ωB97M-V//ωB97X-D3(BJ) gives the reaction RuOF₃⁺(g) → RuF₃(g) + O⁺(g) (remark: not checked against measurements) a dissociation energy at 0 K of 6.36 eV.